monoclinic HfO2 [P21/c], vacancy of Hf next to a vacancy of O, charge -3, spin 1/2, on the O site with 3 Hf at a mean 2.08 Å, about C1 symmetry, nucleus: Hf with 6 O at 2.04 to 2.24 Å, 3.38 Å from the atom with the most spin; HSE; net unpaired spin inside the atomic Voronoi polyhedron 0.280 electrons; site-projected net spin of s character (PAW sphere) 0.005 electrons; PAW-sphere p spin population of the atom 0.007 electrons; d-projected spin magnetization within the atom's PAW sphere 0.135 electrons